According to r²SCAN, a neutral Si-on-Sb antisite in Zr6SiSb2 (P31m) (27-atom cell, from the pure elements) has an energy of formation of 0.16 eV.

At the r²SCAN level, a V_C[0] center (site 2 of 3) in trigonal Si5C3 (P3m1, trigonal) (Si-rich environment, 32 atoms per supercell) shows an energy of formation of -0.91 eV.

At the r²SCAN level, a Se_Sc[0] center (site 2 of 3) in orthorhombic Sc5AsSe4 (Immm, orthorhombic) (pure-element reservoirs, 30-atom supercell) shows an energy of formation of 2.04 eV.

At the r²SCAN level, a P_Cu[0] center in hexagonal Sr2CoCuP2 (P-6m2, hexagonal) (pure-element reservoirs, 24-atom supercell) shows an energy of formation of 0.52 eV.

At the r²SCAN level, a V_Pt[0] center (site 5 of 5) in tetragonal Mg3Pt12Bi (P4/mmm, tetragonal) (pure-element reservoirs, 32-atom supercell) shows an energy of formation of 0.66 eV.

At the GGA-PBEsol level, a Sc_i[0] center in rhombohedral scandium(III) sulfide (Sc2S3) (R-3, rhombohedral) (S-rich environment, 30 atoms per supercell) shows an energy of formation of 2.54 eV.

According to MS0, a V_O[0] center (site 4 of 6) in orthorhombic LaTa3O9 (Pnma, orthorhombic) (pure-element reservoirs, 52-atom supercell) (remark: doubtful: it includes the strain energy of another functional's geometry) has an energy of formation of 5.47 eV.

According to r²SCAN, an Y_Ca[0] center (next to 3 Ca, 12 Ni and 1 Y) in monoclinic Ca3YNi8 (Cm, monoclinic) (pure-element reservoirs, 36-atom supercell) has an energy of formation of -0.79 eV.

According to GGA-PBEsol, a V_Cd[0] center in orthorhombic CsGdCdSe3 (Cmcm, orthorhombic) (pure-element reservoirs, 36-atom supercell) has an energy of formation of 3.07 eV.

At the BEEF-vdW level, a neutral Mg interstitial in MgLa5Sc2 (I4mm) (32-atom cell, from the pure elements) (remark: doubtful: it includes the strain energy of another functional's geometry) shows an energy of formation of 1.59 eV.

At the PET-MAD-S 1.6 (machine-learned potential) level, a neutral Bi-on-Ga antisite (12-fold site) in Sr5Ga5Bi (P-6m2) (33-atom cell, from the pure elements) shows an energy of formation of 0.50 eV.

According to r²SCAN, a V_N[0] center in rhombohedral YScN2 (R-3m, rhombohedral) (pure-element reservoirs, 28-atom supercell) has an energy of formation of 3.78 eV.